r2SCAN+rVV10 run on film of TbPO4 (100) [I41/amd] on MoTe2 (0001) [P63/mmc] finished: work of separation = 0.412 J/m², shortest distance across = 3.13 Å, interface dipole = 0.0939 eV
r2SCAN+rVV10 run on film of Al (100) [Fm-3m] on TbAs (100) [Fm-3m] finished: work of separation = 1.11 J/m², shortest distance across = 2.53 Å, contact potential = 0.324 eV
r2SCAN+rVV10 with HSE06 band edges run on Cu2O (110) [Pn-3m]/GeO2 (110) [P42/mnm] heterostructure, lattice match 2 finished: valence offset (film less substrate) = 3.47 eV, conduction offset (film less substrate) = 1.67 eV
r2SCAN+rVV10 run on film of YSi2 (001) [I41/amd] on CaS (100) [Fm-3m] finished: shortest distance across = 2.82 Å, interface dipole = 1.68 eV
r2SCAN+rVV10 with HSE06 band edges run on C2/m Ni3Sn4(20-1) on I41/amd HfSiO4(100) (remark: this method failed a lab check: a barrier's change between two metals on one substrate) finished: electron barrier = 2.54 eV, hole barrier = 4.75 eV
r2SCAN+rVV10 with HSE06 band edges run on Pm-3m YPt3(110) on Pmn21 Ag3PS4(100) (remark: this method failed a lab check: a barrier's change between two metals on one substrate) finished: electron barrier = 0.898 eV, hole barrier = 1.40 eV
r2SCAN+rVV10 with HSE06 band edges run on F-43m LiAlGe(110) on F-43m InP(110) finished: valence offset (film less substrate) = 1.30 eV, conduction offset (film less substrate) = 0.243 eV
DFT-r2SCAN run on interface between PbSc and Al2O3 (remark: a learned potential made the glass) finished: work function of the parted electrode = 3.16 eV, unrelaxed work of separation = 1.86 J/m²
r2SCAN+rVV10 run on film of Al4C3 (0001) [R-3m] on Ge2Sb2Te5 (0001) [P-3m1] finished: work of separation = 0.394 J/m², shortest distance across = 3.20 Å, interface dipole = -0.698 eV
HSE06 + SOC run on ZnxCd1−xSe (x = 0.1875)/Hg0.125Cd0.8125Mg0.0625S0.4375Se0.5625 heterojunction, pseudomorphic on InP(001) finished: electron barrier from the first layer into the second = -0.143 eV, hole barrier from the first layer into the second = 0.133 eV, calculated first layer's gap = 1.46 eV, calculated second layer's gap = 1.45 eV
r2SCAN+rVV10 run on film of Sr3BiN (110) [Pm-3m] on BaSnO3 (110) [Pm-3m] finished: work of separation = 1.23 J/m², shortest distance across = 2.45 Å, interface dipole = -2.56 eV
r2SCAN+rVV10 run on bilayer Ta2MoS6 finished: normal stiffness = 79.5 GPa/nm, shear stiffness = 20.6 GPa/nm, gap between the layers' outermost nuclei = 3.01 Å
r2SCAN+rVV10 with HSE06 band edges run on TiN (100) [Fm-3m]/CsAu (100) [Pm-3m] contact (remark: this method failed a lab check: a barrier's change between two metals on one substrate) finished: electron barrier = -0.227 eV, hole barrier = 1.30 eV
r2SCAN+rVV10 run on film of AgAuF4 (100) [I4/mcm] on SnO (001) [P4/nmm] finished: work of separation = 1.74 J/m², shortest distance across = 2.00 Å, interface dipole = 2.51 eV
r2SCAN+rVV10 run on NiAl (110)–YF3 (111) interface (remark: this method failed a lab check: a work of adhesion's change between two substrates) finished: work of separation = 0.590 J/m², work of adhesion (at most twice the metal's surface energy) = 0.589 J/m², contact angle = 135 degrees
r2SCAN+rVV10 with HSE06 band edges run on HfO2 (110) [Pca21]/ZnTe (110) [F-43m] heterostructure finished: valence offset (film less substrate) = -3.26 eV, conduction offset (film less substrate) = 0.748 eV